[TASK] O-deficient site (V_O) with 2 H added, close to the monoclinic HfO2(001)/a-SiO2 interface, 1.5 Å from interface 1 in m-HfO2 (remark: one site in one model; a metastable level in HSE06; the passivant doesn't stay bonded at the defect; its depth differs with its charge; the same calculation in HSE06 missed its lab check): transition level above valence band of monoclinic HfO2 (+3/+2) = 0.71 eV